DFT results

CaCO3 (Cmcm)
functional: an optimally tuned hybrid (PBE-based)
excess of the minimum direct energy gap over E_g as predicted by the optimally tuned hybrid: 0.36 eV
tuned percentage of short-range HF exchange: 37.1 %
WF spread Ω for the orbital used to tune the hybrid: 1.45 Å²

Co2ZnGe (P-6m2)
functional: r2SCAN
calculated density: 8.60 g cm⁻³
ΔE vs. competing phases: 202 meV per atom
energy of cohesion: 3.58 eV/atom
DOS(E_F): 0.49 per eV per atom

Chevrel phase CaMo6S8
functional: PBEsol+DMFT at 600 K with a fixed double counting
relative DMFT spectral weight of the magnetic ions at the poorer gap edge (taken as 0 for no gap or a gap set by a wide band): 0.00 %

Ni3Ga2Ge (P-6m2)
functional: r2SCAN
enthalpy of formation: -0.37 eV/atom